{"compound": "ordered Na2Al0.5Ga0.5F5", "space_group": "C2/m, No. 12", "system": "[100]–[010] shear strain: +5.4%", "method": "r²SCAN", "mean distance to the closest neighbouring atom [Å]": 1.950}
{"compound": "ordered Hf1.5Ti0.5Pt3", "space_group": "Amm2, No. 38", "system": "+1% equibiaxial strain in (001), other strain components zero", "method": "r²SCAN", "mean distance to the closest neighbouring atom [Å]": 2.732, "shortest Ti nearest-neighbour distance [Å]": 2.690, "largest Ti–ligand distance in the first coordination shell [Å]": 3.460}
{"compound": "Co4NiAl3", "space_group": "P4mm, No. 99", "system": "[001]–[100] shear strain: +1.12%", "method": "PBEsol", "mean distance to the closest neighbouring atom [Å]": 2.385, "shortest Ni nearest-neighbour distance [Å]": 2.359, "largest Ni–ligand distance in the first coordination shell [Å]": 2.543}
{"compound": "CeRu2CP", "space_group": "Cmcm", "system": "+2.25% biaxial strain in the (001) plane, other dimensions held", "method": "r²SCAN", "mean distance to the closest neighbouring atom [Å]": 2.164, "shortest Ce nearest-neighbour distance [Å]": 2.704, "largest Ce–ligand distance in the first coordination shell [Å]": 2.704}
{"compound": "Au2CuSb", "space_group": "P4/mmm, No. 123", "system": "lattice fixed to that of Au2CuBi", "method": "r²SCAN", "mean distance to the closest neighbouring atom [Å]": 2.829, "mean distance d_avg of the 14 nearest atoms from the Sb site [Å]": 3.267}
{"compound": "alpha-Al4SiC4", "system": "-3% equibiaxial strain in (0001), other strain components zero", "method": "HSE06", "mean distance to the closest neighbouring atom [Å]": 1.904, "shortest Al nearest-neighbour distance [Å]": 1.863, "largest Al–ligand distance in the first coordination shell [Å]": 2.092}
{"compound": "LiHf3O6", "space_group": "Cm, No. 8", "system": "lattice fixed to that of LiTi3O6", "method": "r²SCAN", "mean distance to the closest neighbouring atom [Å]": 1.946, "mean distance d_avg of the 6 nearest atoms from the Hf site [Å]": 2.046}
{"compound": "SrPb2Br6", "space_group": "R-3m, No. 166", "system": "lattice fixed to that of CaPb2Br6", "method": "r2SCAN+rVV10", "mean distance to the closest neighbouring atom [Å]": 3.021, "mean distance d_avg of the 6 nearest atoms from the Sr site [Å]": 3.007}
{"compound": "TaHf2Cr4Mo", "space_group": "Pmmm, No. 47", "system": "lattice fixed to that of TaNb2Cr4Mo", "method": "r²SCAN", "mean distance to the closest neighbouring atom [Å]": 2.625, "mean distance d_avg of the 8 nearest atoms from the Hf site [Å]": 2.656}
{"compound": "zircon-type ScPO4", "space_group": "I41/amd", "system": "+2.4% uniaxial strain along [100], other dimensions held", "method": "r²SCAN", "mean distance to the closest neighbouring atom [Å]": 1.643, "shortest Sc nearest-neighbour distance [Å]": 2.165, "largest Sc–ligand distance in the first coordination shell [Å]": 2.269}
{"compound": "3R graphite (carbon)", "system": "under uniaxial strain of +1% in the [11-20] direction, other dimensions fixed", "method": "r2SCAN+rVV10", "mean distance to the closest neighbouring atom [Å]": 1.421, "shortest C nearest-neighbour distance [Å]": 1.421, "largest C–ligand distance in the first coordination shell [Å]": 1.428}
{"compound": "ordered GeS1.5Se0.5", "system": "two-dimensional crystal, lattice fixed to that of Sn2S3Se", "method": "HSE06", "mean distance to the closest neighbouring atom [Å]": 2.494, "height difference Δz between the highest and lowest atoms [Å]": 2.969, "mean distance d_avg of the 6 nearest atoms from the Ge site [Å]": 2.512}
{"compound": "Hg2CdO3", "space_group": "Cmc21, No. 36", "system": "lattice fixed to that of Hg2ZnO3", "method": "PBEsol", "mean distance to the closest neighbouring atom [Å]": 2.162, "mean distance d_avg of the 4 nearest atoms from the Cd site [Å]": 2.166}
{"compound": "cubic STO", "space_group": "Pm-3m, No. 221", "system": "[001]–[110] shear strain: +4.5%", "method": "HSE06", "mean distance to the closest neighbouring atom [Å]": 2.102, "shortest Sr nearest-neighbour distance [Å]": 2.713, "largest Sr–ligand distance in the first coordination shell [Å]": 2.800}
{"compound": "In2ZrCl6", "space_group": "R-3, No. 148", "system": "lattice fixed to that of In2ZrBr6", "method": "r2SCAN+rVV10", "mean distance to the closest neighbouring atom [Å]": 2.656, "mean first-shell distance at the Cl site [Å]": 2.486}
{"compound": "Ir4NiCu", "space_group": "P3m1, No. 156", "system": "lattice fixed to that of Co4NiCu", "method": "r²SCAN", "mean distance to the closest neighbouring atom [Å]": 2.440, "mean distance d_avg of the 12 nearest atoms from the Ir site [Å]": 2.497}
{"compound": "ordered Cs0.5K0.5CaSb", "space_group": "P4mm, No. 99", "system": "lattice fixed to that of CsKCa2Bi2", "method": "HSE06", "mean distance to the closest neighbouring atom [Å]": 3.441, "mean distance d_avg of the 4 nearest atoms from the Sb site [Å]": 3.202}
{"compound": "orpiment (As2S3)", "space_group": "P21/c", "system": "+2% biaxial strain in the (010) plane, other dimensions held", "method": "r2SCAN+D3(BJ)", "mean distance to the closest neighbouring atom [Å]": 2.272, "shortest S nearest-neighbour distance [Å]": 2.255, "largest S–ligand distance in the first coordination shell [Å]": 2.304}
{"compound": "Ru3PtNi2", "space_group": "Pmma", "system": "on the lattice of Fe3PtNi2", "method": "PBEsol", "mean distance to the closest neighbouring atom [Å]": 2.503, "mean distance d_avg of the 12 nearest atoms from the Ru site [Å]": 2.548}
{"compound": "ordered GaAs0.2Sb0.8", "space_group": "I-4, No. 82", "system": "+1.5% equibiaxial strain in (110), other strain components zero", "method": "HSE06", "mean distance to the closest neighbouring atom [Å]": 2.588, "shortest Ga nearest-neighbour distance [Å]": 2.505, "largest Ga–ligand distance in the first coordination shell [Å]": 2.692}
{"compound": "C18H12CuS12", "space_group": "P-1, No. 2", "system": "+1.5% equibiaxial strain in (010), other strain components zero", "method": "r2SCAN+D3(BJ)", "mean distance to the closest neighbouring atom [Å]": 1.374, "shortest S nearest-neighbour distance [Å]": 1.709, "largest S–ligand distance in the first coordination shell [Å]": 1.744}
{"compound": "CoCuAl3", "space_group": "I4mm, No. 107", "system": "lattice fixed to that of RuCuAl3", "method": "r²SCAN", "mean distance to the closest neighbouring atom [Å]": 2.547, "mean distance d_avg of the 14 nearest atoms from the Co site [Å]": 2.759}
{"compound": "Ta3Hf2W3", "space_group": "Immm, No. 71", "system": "lattice fixed to that of Ta3Nb2W3", "method": "r²SCAN", "mean distance to the closest neighbouring atom [Å]": 2.737, "mean distance d_avg of the 14 nearest atoms from the Hf site [Å]": 3.045}
{"compound": "SrAt2", "space_group": "P-3m1", "system": "on the lattice of CaAt2", "method": "HSE06+D3", "mean distance to the closest neighbouring atom [Å]": 3.322, "mean distance d_avg of the 6 nearest atoms from the Sr site [Å]": 3.322}